formula, space group, case, method, result
strontium tantalum titanium oxide Sr3Ta2TiO9, "P-3m1, #164", "neutral O-site vacancy (next to 1 Ta and 1 Ti), 30-atom cell", DFT (PBEsol), density of states within about 0.4 eV of the Fermi level 0.296 states/eV per atom
YRh4NiGa2 intermetallic, "P4/mmm, #123", "neutral Rh-site vacancy, 32-atom cell", r2SCAN meta-GGA, density of states within about 0.4 eV of the Fermi level 0.442 states/eV per atom; spin polarisation near the Fermi level -31.71 %; net spin moment of the cell 5.656 μB; largest spin moment on one atom 0.981 μB
magnesium yttrium manganese boride MgY2MnB, "P4/mmm, #123", -, DFT (PBEsol), net magnetic moment 0.39 μB per atom
pyrite-type MgO2, -, "substitutional Ge on the Mg site, 1 in 16", r2SCAN meta-GGA, lattice constant a 4.869 Å; mean distance from the doped site to its 6 nearest neighbours 2.263 Å; change in volume per atom 2.203 %